At the DFT-r2SCAN level, NbVCo₂Sn₂ (P6₃/mmc, no. 194) shows a bulk modulus of 150 GPa.

According to DFT-PBEsol, CsB2F7 (P-1) has a net magnetic moment of 0.00 μB per atom.

According to r2SCAN+rVV10, BaTb₂O₄ (Pnma, no. 62) has a shear modulus of 64 GPa and a Young's modulus of 164 GPa.

At the the RPA on formation and cohesion (on PBEsol's orbitals) level, CaAl2Si2 (P-3m1) shows a cohesive energy by the RPA of 3.65 eV per atom and a formation energy by the RPA of -0.32 eV per atom.

According to DFT-r2SCAN, CaLaMn₂Si₂ (P4mm, no. 99) has a net magnetic moment of 0.00 μB per atom.

According to DFT-r2SCAN, Cr7Se9Br3 (P1) has a formation energy of -0.86 eV per atom.

At the DFT-r2SCAN level, Ba₄P₂O (Cmce, no. 64) shows a density of 4.66 g/cm³, an energy above competing phases of -15 meV/atom and a cohesive energy of 4.23 eV/atom.

At the DFT-r2SCAN level, Cs₂ThU₃O₁₂ (R3̄m, no. 166) shows a formation energy of -3.26 eV per atom.

At the r2SCAN+U level, LiNiInF₆ (P321, no. 150) shows a volume of 11.6 Å³ per atom.

According to DFT-r2SCAN, LiNiCl₃ (R3c, no. 161) has a density of 3.14 g/cm³, an energy above competing phases of 53 meV/atom and a cohesive energy of 3.44 eV/atom.

According to DFT-r2SCAN, LiCeSn (P6₃mc, no. 186) has a computed band gap of 0.00 eV.

At the DFT-r2SCAN level, NbBO4 (I41/amd) shows a net magnetic moment of 0.00 μB per atom.

At the DFT-r2SCAN level, Cd(CN)₂ (C2/m, no. 12) shows a net magnetic moment of 0.00 μB per atom.

At the an optimally tuned hybrid with spin-orbit coupling level, Na₂GeN₂ (Ibam, no. 72) shows a computed band gap of 3.43 eV.

According to r2SCAN+rVV10, LiAg₃Te₂ (P1̄, no. 2) has a shear modulus of 15 GPa and a Young's modulus of 41 GPa.

According to DFT-r2SCAN, K2Cu2IrO6 (C2/m) has a formation energy of -1.05 eV per atom.

At the r2SCAN+U level, MnTcO4 (I41md) shows a largest atomic moment of 3.27 μB, a magnetisation of 0.37 T, a size of the spin polarisation at Fermi level of 52 % and a lead of parallel spins over the best other order of -43 meV per magnetic atom.

At the PBE0 level, SmB3O6 (C2/c) (remark: 4f levels left out) shows a computed least direct gap of 8.27 eV.

At the DFT-r2SCAN level, Li₂CeO₃ (C2/m, no. 12) shows a volume of 11.9 Å³ per atom.

According to r2SCAN+rVV10, NaC8 (P2/m) has a net magnetic moment of 0.00 μB per atom.

At the r2SCAN+U fit to orders, mean field level, Cr₂VWO₈ (Imm2, no. 44) shows a mean-field Curie temperature by the fit to orders of 229 K.

At the DFT-r2SCAN level, BeMnF₄ (Cmcm, no. 63) shows a density of 3.27 g/cm³ and a cohesive energy of 4.93 eV/atom.

According to r2SCAN+rVV10, Mn₂CuGa (F4̄3m, no. 216) has a density of 7.61 g/cm³, a cohesive energy of 3.68 eV/atom and a states at Fermi level of 0.455 per eV per atom.

At the r2SCAN+rVV10 level, RbPdSn₃ (P6₃/mmc, no. 194) shows a net magnetic moment of 0.00 μB per atom.